formula; space group; theory; result
SnCuHoCl6; P3; r²SCAN; "volumetric mass density 3.53 g/cm3; formation energy ΔE_cp relative to the most competing phases 39 meV atom⁻¹"
LiBC; P63/mmc; r²SCAN+rVV10; "volumetric mass density 2.18 g/cm3; cohesive energy of the solid 5.66 eV per atom"
AcLaTe; I4/mmm; r²SCAN+rVV10; "volumetric mass density 8.01 g/cm3; formation energy ΔE_cp relative to the most competing phases 71 meV atom⁻¹; cohesive energy of the solid 4.69 eV per atom; total DOS at the Fermi energy 0.93 per eV per atom"
Pb2Sc2La2C; I4/mmm; LDA; "volumetric mass density 7.71 g/cm3; total DOS at the Fermi energy 0.16 per eV per atom"
ZnLi2Si; F-43m; LAK; volumetric mass density 3.24 g/cm3
ZrFeAl5; P4/mmm; r²SCAN; "volumetric mass density 4.13 g/cm3; formation energy ΔE_cp relative to the most competing phases 19 meV atom⁻¹; cohesive energy of the solid 4.44 eV per atom; total DOS at the Fermi energy 0.41 per eV per atom"
Rh3LuO6; C2/m; r²SCAN; "volumetric mass density 7.96 g/cm3; formation energy ΔE_cp relative to the most competing phases 72 meV atom⁻¹; cohesive energy of the solid 5.35 eV per atom"
Ac2Hg2TlGa5; P-4m2; PBEsol; "volumetric mass density 10.16 g/cm3; total DOS at the Fermi energy 0.15 per eV per atom"
NbGaPb2O6; Cm; r²SCAN; "volumetric mass density 8.68 g/cm3; formation energy ΔE_cp relative to the most competing phases 46 meV atom⁻¹; cohesive energy of the solid 5.24 eV per atom"
BeN3Br; C2/c; r²SCAN+rVV10; "volumetric mass density 2.59 g/cm3; formation energy ΔE_cp relative to the most competing phases 301 meV atom⁻¹; cohesive energy of the solid 4.23 eV per atom"
K2SeS2; Cmc21; r²SCAN+rVV10; "volumetric mass density 2.72 g/cm3; formation energy ΔE_cp relative to the most competing phases -7 meV atom⁻¹; cohesive energy of the solid 3.11 eV per atom"
NbI2Cl3; Pmmn; r²SCAN+rVV10; "volumetric mass density 3.45 g/cm3; formation energy ΔE_cp relative to the most competing phases 58 meV atom⁻¹; cohesive energy of the solid 3.37 eV per atom"
ZrRhSi; Pnma; r²SCAN; "volumetric mass density 7.69 g/cm3; formation energy ΔE_cp relative to the most competing phases -81 meV atom⁻¹; cohesive energy of the solid 6.43 eV per atom; total DOS at the Fermi energy 0.61 per eV per atom"
Sn7HfBa8O24; P4/mmm; r²SCAN; "volumetric mass density 7.31 g/cm3; formation energy ΔE_cp relative to the most competing phases 1 meV atom⁻¹; cohesive energy of the solid 5.46 eV per atom"
Sr2CaAl3; R-3m; r²SCAN; "volumetric mass density 2.89 g/cm3; formation energy ΔE_cp relative to the most competing phases 160 meV atom⁻¹; cohesive energy of the solid 2.85 eV per atom; total DOS at the Fermi energy 0.71 per eV per atom"
BiLiRbCsO4; Cmc2_1; r²SCAN; "volumetric mass density 5.05 g/cm3; formation energy ΔE_cp relative to the most competing phases 50 meV atom⁻¹; cohesive energy of the solid 3.52 eV per atom"
Os3ReSi3P; R3; r²SCAN; "volumetric mass density 13.19 g/cm3; cohesive energy of the solid 6.48 eV per atom"
Ni5Be3Si4; R-3m; r²SCAN; "volumetric mass density 5.49 g/cm3; formation energy ΔE_cp relative to the most competing phases 35 meV atom⁻¹; cohesive energy of the solid 4.87 eV per atom; total DOS at the Fermi energy 0.42 per eV per atom"
AuPd; I4_1/amd; r²SCAN; "volumetric mass density 15.57 g/cm3; formation energy ΔE_cp relative to the most competing phases -14 meV atom⁻¹; cohesive energy of the solid 3.87 eV per atom; total DOS at the Fermi energy 0.34 per eV per atom"
ordered Na0.5Li2.5Sn; I-42d; r²SCAN; "volumetric mass density 3.10 g/cm3; formation energy ΔE_cp relative to the most competing phases 70 meV atom⁻¹; cohesive energy of the solid 2.26 eV per atom; total DOS at the Fermi energy 0.36 per eV per atom"
MoTaN2; P-6m2; r²SCAN; "volumetric mass density 12.11 g/cm3; formation energy ΔE_cp relative to the most competing phases 131 meV atom⁻¹; cohesive energy of the solid 6.61 eV per atom; total DOS at the Fermi energy 0.46 per eV per atom"
NaAlSi2P4; I-4; r²SCAN; "volumetric mass density 2.32 g/cm3; formation energy ΔE_cp relative to the most competing phases 141 meV atom⁻¹; cohesive energy of the solid 3.77 eV per atom"
CdPbI4; P2/m; vdW-DF-cx; "volumetric mass density 5.95 g/cm3; formation energy ΔE_cp relative to the most competing phases 13 meV atom⁻¹"
Sn3InTe4; Pm-3m; PBE; "volumetric mass density 6.27 g/cm3; formation energy ΔE_cp relative to the most competing phases 22 meV atom⁻¹; cohesive energy of the solid 2.97 eV per atom; total DOS at the Fermi energy 0.30 per eV per atom"